First-principles data

When the aqueous oxidation of the Si-Si bond of Si(SiH3)2F-SiH3 (a cluster model of silicon) by peracetic acid (3 further explicit waters, etchant at 1 mol/L, multistep oxidation) is calculated with ωB97M-V/SMD//B3LYP-D4 (remark: this method missed its lab check; the change with temperature is unreliable), the effective activation Gibbs energy at 80 °C (maximum rise above the lowest preceding minimum, reactants included) is 90.0 kJ/mol and the per-bond log10 TST rate (rate in s⁻¹) for 1 M etchant at T = 80 °C is -0.4.

When the oxidation of SiH(GeH3)(OH)–GeH3 (SiGe model cluster) at the Si–Ge bond by CH3COOOH(aq) (3 more waters included explicitly, 1 mol dm⁻³ etchant, oxidation proceeds stepwise) is calculated with ωB97M-V/SMD//B3LYP-D4 (remark: this method missed its lab check; the change with temperature is unreliable; ωB97M-V's barriers for Ge and SiGe are far above those from measured etch rates), the effective activation Gibbs energy at 80 °C (maximum rise above the lowest preceding minimum, reactants included) is 87.4 kJ/mol and the per-bond log10 TST rate (rate in s⁻¹) for 1 M etchant at T = 80 °C is -0.1.

When Si–Cl bond cleavage by F⁻ in Si(SiH3)3–Cl (a cluster model of halogen-etched silicon) in aqueous solution (with 4 extra explicit water molecules and 1 M etchant, via an associative route) is calculated with ωB97M-V/SMD//B3LYP-D4 (remark: this method missed its lab check; the change with temperature is unreliable; rough, as its top isn't a saddle), the effective activation Gibbs energy at 80 °C (maximum rise above the lowest preceding minimum, reactants included) is 44.5 kJ/mol and the per-bond log10 TST rate (rate in s⁻¹) for 1 M etchant at T = 80 °C is 6.3.

We ran ωB97M-V/SMD//B3LYP-D4 on the aqueous cleavage of the Si-O bond of Si(C2H5)(OH)2-OSiH3 (a cluster model of a low-k film or a silane's monolayer) by HF (with 3 extra explicit water molecules and 1 M etchant, via an associative route) (remark: this method missed its lab check; the change with temperature is unreliable) and found that its effective activation Gibbs energy at 80 °C (maximum rise above the lowest preceding minimum, reactants included) is 81.5 kJ/mol and its per-bond log10 TST rate (rate in s⁻¹) for 1 M etchant at T = 80 °C is 0.8.

When the aqueous cleavage of the Si-N bond of Si(OH)3-NHSiF3 (a cluster model of silicon nitride) by water (3 further explicit waters, in pure water, associative path) is calculated with ωB97M-V/SMD//B3LYP-D4 (remark: this method missed its lab check; the change with temperature is unreliable; ωB97M-V's Si-N barriers are far below those from measured etch rates), the effective activation Gibbs energy at 80 °C (maximum rise above the lowest preceding minimum, reactants included) is 97.9 kJ/mol, the lg(k/s⁻¹) per bond from Eyring theory in pure H2O at 80 °C is -1.6, the effective activation Gibbs energy at 160 °C (maximum rise above the lowest preceding minimum, reactants included) is 114.4 kJ/mol and the lg(k/s⁻¹) per bond from Eyring theory in pure H2O at 160 °C is -0.8.

We ran ωB97M-V/SMD//B3LYP-D4 on the aqueous cleavage of the Al-N bond of [Al(OH)3-NH2]⁻ (a cluster model of AlN in an alkali) by H2O2 (keeping its O-O bond) (3 extra explicit H2O, [etchant] = 1 M, incoming ligand coordinates to the metal first) (remark: this method missed its lab check; the change with temperature is unreliable; the metal has fewer neighbors than in many solids, so may react far more easily than its film; the metal may hold too few waters; ωB97M-V's barriers on metals are below measured ones) and found that its effective activation Gibbs energy at 80 °C (maximum rise above the lowest preceding minimum, reactants included) is 42.5 kJ/mol and its per-bond log10 TST rate (rate in s⁻¹) for 1 M etchant at T = 80 °C is 6.6.

When the aqueous oxidation of the Si-Si bond of SiH3-SiH3 (a cluster model of silicon) by HO2⁻ (3 more waters included explicitly, 1 mol dm⁻³ etchant, oxidation proceeds stepwise) is calculated with ωB97M-V/SMD//B3LYP-D4 (remark: this method missed its lab check; the change with temperature is unreliable), the effective activation Gibbs energy at 80 °C (maximum rise above the lowest preceding minimum, reactants included) is 58.9 kJ/mol and the per-bond log10 TST rate (rate in s⁻¹) for 1 M etchant at T = 80 °C is 4.1.

When Ti-O bond breaking by HCl(aq) in TiO2 modeled as a TiF3-OTi(OH)3 cluster (3 additional explicit water molecules, 1 M preassociated etchant, incoming ligand binds to the metal first) is calculated with ωB97M-V/SMD//B3LYP-D4 (remark: this method missed its lab check; the change with temperature is unreliable; the metal has fewer neighbors than in many solids, so may react far more easily than its film; the metal may hold too few waters; ωB97M-V's barriers on metals are below measured ones; forms with a further bridge, which can be much lower, were left out), the effective activation Gibbs energy at 80 °C (maximum rise above the lowest preceding minimum, reactants included) is 56.1 kJ/mol and the log10 of the reaction rate per bond in 1/s from the Eyring equation at 80 °C with the preassociated etchant complex at 1 M is 4.6.